Computed values

We ran r2SCAN+rVV10 on C3H10NBr (P21/m) and found that its H–N nearest-neighbor distance is 1.05 Å, its C–H nearest-neighbor distance is 1.09 Å and its H–Br nearest-neighbor distance is 2.22 Å.